Compound	Symmetry	Method	Clamped-ion permittivity ε∞ computed with the r2SCAN functional
RbInTe2	I4/mcm	r²SCAN	6.16